{"formula": "gas-phase reaction SiH2Cl2 + H2O → SiHCl2(OH) + H2", "xc": "CCSD(T)//PBE0-D3(BJ)", "enthalpy of reaction at 298 K [kJ mol⁻¹]": -99.7}
{"formula": "gas-phase reaction GeH3(iPr) → GeH2 + C3H8", "xc": "ωB97M-V//PBE0-D3(BJ)", "remark": "not checked against measurements", "enthalpy of reaction at 298 K [kJ mol⁻¹]": 124.3, "Gibbs energy change on reaction at 298 K and 1 bar [kJ mol⁻¹]": 80, "Gibbs energy change on reaction at 500 K and 1 bar [kJ mol⁻¹]": 49, "Gibbs energy change on reaction at 700 K and 1 bar [kJ mol⁻¹]": 20}
{"formula": "the gas-phase reaction Pb(OiPr)4 → PbH(OiPr)3 + Me2CO", "xc": "ωB97M(2)//PBE0-D3(BJ)", "remark": "not checked against measurements", "enthalpy of reaction at 298 K [kJ mol⁻¹]": 46.5}
{"formula": "gas-phase reaction Si(OCH3)3(CH2CH2CH3) + B(OH)(OSiH3)2 → Si(OCH3)2(CH2CH2CH3)(OB(OSiH3)2) + CH3OH", "case": "second reactant: a molecular model of boron's hydroxyl; surface modeled: silica", "xc": "PW6B95-D3(BJ)//ωB97X-D3(BJ)", "remark": "not checked against measurements", "ΔH_rxn at 298 K [kJ mol⁻¹]": -10.2}
{"formula": "gas-phase reaction Al(CH3CH(CH3)O)(CH3)2 → AlH(CH3)2 + CH3C(CH3)O", "xc": "RPBE//PBE0-D3(BJ)", "remark": "the same calculation in ωB97M-V missed its lab check", "enthalpy of reaction at 298 K [kJ mol⁻¹]": 143.7}
{"formula": "gas-phase reaction SiF4 + CH3OH → SiF3OCH3 + HF", "xc": "r²SCAN-D4//ωB97X-D3(BJ)", "ΔH_rxn at 298 K [kJ mol⁻¹]": 29.3}
{"formula": "gas-phase ligand exchange Al(CH3CH(CH3)O)(CH3)2 + Si2H6 → AlH(CH3)2 + CH3CH(CH3)OSiH2SiH3", "xc": "CCSD(T)//ωB97X-D3(BJ)", "remark": "not checked against measurements", "ΔH_rxn at 298 K [kJ mol⁻¹]": 64.1}
{"formula": "gas-phase reaction GeH3(NEtMe) → GeH3(NHMe) + C2H4", "xc": "r²SCAN-D4//PBE0-D3(BJ)", "remark": "not checked against measurements", "enthalpy of reaction at 298 K [kJ mol⁻¹]": 82.1}
{"formula": "gas-phase reaction Co(iPr-amd)2 → Co(CH3CH(CH3)NC(CH3)NCHCH3)(iPr-amd) + CH3", "case": "iPr-amd: N,N'-diisopropylacetamidinate", "xc": "ωB97M(2)//PBE0-D3(BJ)", "remark": "not checked against measurements; a ground state's spin is unsure", "enthalpy of reaction at 298 K [kJ mol⁻¹]": 293.6}
{"formula": "gas-phase reaction Hf(N(CH3)2)3Cp + SiH3NHSiH3 → Hf(N(SiH3)2)(N(CH3)2)2Cp + HN(CH3)2", "case": "second reactant: a molecular model of an imide bridge; surface modeled: silicon nitride", "xc": "PW6B95-D3(BJ)//ωB97X-D3(BJ)", "remark": "not checked against measurements", "ΔH_rxn at 298 K [kJ mol⁻¹]": -42.9}
{"formula": "bimolecular gas-phase exchange WO2Cl2 + Al(CH3)3 → WO2(CH3)Cl + Al(CH3)2Cl", "xc": "PBE0-D3(BJ)//ωB97X-D3(BJ)", "remark": "not checked against measurements", "ΔH_rxn at 298 K [kJ mol⁻¹]": -54.1}
{"formula": "gas-phase reaction GeCl4 + CH3OH → GeCl3OCH3 + HCl", "xc": "PW6B95-D3(BJ)//ωB97X-D3(BJ)", "ΔH_rxn at 298 K [kJ mol⁻¹]": 19.3}
{"formula": "gas-phase reaction MoCl5 + C6H5OH → Mo(OC6H5)Cl4 + HCl", "case": "second reactant: a molecular model of a phenolic hydroxyl; surface modeled: an oxidised carbon mask, or a resist", "xc": "PBE0-D3(BJ)//ωB97X-D3(BJ)", "remark": "not checked against measurements", "ΔH_rxn at 298 K [kJ mol⁻¹]": -25.6}
{"formula": "gas-phase reaction Al(CH3CH(CH3)O)(N(CH3)2)2 → Al(N(CH3)2)2(CH3CHO) + CH3", "xc": "RPBE//PBE0-D3(BJ)", "remark": "not checked against measurements", "enthalpy of reaction at 298 K [kJ mol⁻¹]": 305.1}
{"formula": "gas-phase reaction InCl2(NEt2) → InHCl2 + EtN=CHMe", "xc": "PBE0-D3(BJ)", "remark": "not checked against measurements", "enthalpy of reaction at 298 K [kJ mol⁻¹]": 82.0, "reaction entropy ΔSr (298 K, 1 bar) [J/(mol K)]": 174}
{"formula": "gas-phase reaction HfCpCl3 + SiCl(OSiH3)3 → HfCl4 + Si(OSiH3)3(cyclo[CHCHCHCHCH])", "case": "second reactant: a molecular model of a chloride; surface modeled: silica", "xc": "PBE0-D3(BJ)//ωB97X-D3(BJ)", "remark": "not checked against measurements", "ΔH_rxn at 298 K [kJ mol⁻¹]": 83.6}
{"formula": "gas-phase reaction Al(CH3CH(CH2)CH3)2(EtCp) → Al(CH3CH(CH2)CH3)(EtCp)(CH3) + CH3CHCH2", "xc": "r²SCAN+rVV10//PBE0-D3(BJ)", "remark": "not checked against measurements", "enthalpy of reaction at 298 K [kJ mol⁻¹]": 83.2}
{"formula": "bimolecular gas-phase exchange IrF6 + SiH2I2 → IrF5I + SiH2FI", "xc": "ωB97M-V//ωB97X-D3(BJ)", "remark": "not checked against measurements; strong spin-orbit coupling is left out", "ΔH_rxn at 298 K [kJ mol⁻¹]": -130.0, "reaction Gibbs energy ΔrG at 100 °C and 1 bar [kJ mol⁻¹]": -143.2, "reaction Gibbs energy ΔrG at 200 °C and 1 bar [kJ mol⁻¹]": -146.6, "reaction Gibbs energy ΔrG at 300 °C and 1 bar [kJ mol⁻¹]": -150.0, "reaction Gibbs energy ΔrG at 400 °C and 1 bar [kJ mol⁻¹]": -153.5}
{"formula": "the gas-phase reaction GaH2(NHtBu) → GaH2(NH2) + Me2C=CH2", "xc": "PBE0-D3(BJ)", "remark": "not checked against measurements", "enthalpy of reaction at 298 K [kJ mol⁻¹]": 67.1, "reaction entropy ΔSr (298 K, 1 bar) [J/(mol K)]": 174}
{"formula": "gas-phase reaction cyclo[C(CHCH3)CHCHCHCH] → cyclo[C(CCH2)CHCHCHCH] + H2", "xc": "r²SCAN-D4//PBE0-D3(BJ)", "remark": "not checked against measurements", "enthalpy of reaction at 298 K [kJ mol⁻¹]": 169.4}
{"formula": "gas-phase reaction GeEt4 + NH3 → GeEt3(NH2) + C2H6", "xc": "PBE0-D3(BJ)", "remark": "not checked against measurements", "enthalpy of reaction at 298 K [kJ mol⁻¹]": -21.6, "reaction entropy ΔSr (298 K, 1 bar) [J/(mol K)]": 23}
{"formula": "the gas-phase reaction V(NMe2)4 + H2O → V(NMe2)3(OH) + HNMe2", "xc": "r²SCAN-D4//PBE0-D3(BJ)", "remark": "not checked against measurements", "enthalpy of reaction at 298 K [kJ mol⁻¹]": -28.1}
{"formula": "the gas-phase reaction Al(CH3CH(CH2)CH3)2I → AlI + CH3CH(CH3)CH2CH2CH(CH3)CH3", "xc": "PBE0-D3(BJ)", "remark": "not checked against measurements", "enthalpy of reaction at 298 K [kJ mol⁻¹]": 99.7, "reaction entropy ΔS at T = 298 K and p = 1 bar [J/(mol K)]": 146}
{"formula": "gas-phase reaction AlH(CH3)Br → AlH(CH3) + Br", "xc": "r²SCAN+rVV10//PBE0-D3(BJ)", "remark": "not checked against measurements", "enthalpy of reaction at 298 K [kJ mol⁻¹]": 433.8}